crystal, system, functional, remark, result
elementary step Ir(CF3C(O)CC(CF3)O)(ads) → Ir(ads) + CF3C(O)CC(CF3)O(ads) on the Ir(100) surface, -, optB88-vdW//rev-vdW-DF2, the same calculation in rev-vdW-DF2 missed its lab check, activation barrier from the adsorbed reactant 0.89 eV
splitting of SiH(CH3)3* into SiH(CH3)2* and CH3* on the (110) face of molybdenum with preadsorbed oxygen at 10.7 × 10¹⁴ cm⁻², 1.12 nm² surface supercell, optB88-vdW//rev-vdW-DF2, "the same calculation in rev-vdW-DF2 missed its lab check on clean surfaces' barriers; the layer has a lower arrangement that the search missed; a lower path, on which other bonds change too, may exist; further bonds break past the saddle", activation barrier from the adsorbed reactant 1.95 eV; energy of the transition state relative to the gas-phase reactant 0.65 eV
CH3CHCHC* dissociation to CH2CHCHC* + H* on the RuAl(110) surface exposing both Al and Ru, -, optB88-vdW//rev-vdW-DF2, the same calculation in rev-vdW-DF2 missed its lab check, activation barrier from the adsorbed reactant 0.65 eV
CH3CH2I* dissociation to C2H5* + I* on PF3/Rh(111) with 3.0 PF3 species/nm², 1.01 nm² surface supercell, optB88-vdW//rev-vdW-DF2, the same calculation in rev-vdW-DF2 missed its lab check on clean surfaces' barriers, "activation barrier from the adsorbed reactant 0.61 eV; reverse activation barrier from the separately adsorbed products 1.79 eV; energy of the transition state less that on the clean surface, both relative to the gas 0.06 eV"
HCHO* dissociation to CH2* + O* on PF3/Ru(0001) with 2.9 PF3 species/nm², 1.02 nm² surface supercell, RPBE//rev-vdW-DF2, -, "activation barrier from the adsorbed reactant 0.92 eV; reverse activation barrier from the separately adsorbed products 1.77 eV; energy of the transition state less that on the clean surface, both relative to the gas 0.15 eV"
reaction SiH4* → SiH3* + H* on Si-terminated CoSi2(111) precovered with 2.7 Me-amd per nm², "1.49 nm² cell, Me-amd: N,N'-dimethylacetamidinate", optB88-vdW//rev-vdW-DF2, the same calculation in rev-vdW-DF2 missed its lab check on clean surfaces' barriers; the layer rearranges into a lower form than its reference; the layer has a lower arrangement that the search missed; counts from the reactant's rearranged layer, activation barrier from the adsorbed reactant 0.99 eV; reverse activation barrier from the separately adsorbed products 1.88 eV
reaction Ni(iPr-dad)2* → Ni(CH3CH(CH3)NCHCHNC(CH3)CH3)(iPr-dad)* + H* on Al/Ni-terminated NiAl(110) precovered with 0.6 iPr-dad per nm², "1.64 nm² cell, iPr-dad: 1,4-diisopropyl-1,4-diazabutadiene", rev-vdW-DF2, this method missed its lab check on clean surfaces' barriers, "activation barrier from the adsorbed reactant 0.79 eV; energy of the transition state less that on the clean surface, both relative to the gas 0.14 eV"